{"compound": "BiIn2Ni6Sb", "space_group": "P-6m2, No. 187", "system": "neutral carbon in an interstitial position (C_{i}), 30-site supercell", "method": "mBEEF", "electronic DOS in a window of about ±0.4 eV centered on the Fermi energy [states/eV per atom]": 0.532}
{"compound": "Pt8TeSe7", "space_group": "R3m, No. 160", "method": "SG4", "remark": "doubtful: it includes the strain energy of another functional's geometry", "ΔH_f [eV atom⁻¹]": -0.28}
{"compound": "W6Ta5Hf", "space_group": "C2/m, No. 12", "system": "neutral missing tungsten atom (v_{W}) (14-fold site), 24-atom cell, chemical potentials of the pure elements", "method": "r2SCAN", "formation energy E_f [eV]": 2.88}
{"compound": "Sn2Ni3CuSb", "space_group": "Cm, No. 8", "method": "r2SCAN", "lattice parameter along the a axis [angstrom]": 11.95, "lattice constant b [angstrom]": 4.004, "lattice parameter c [angstrom]": 5.128}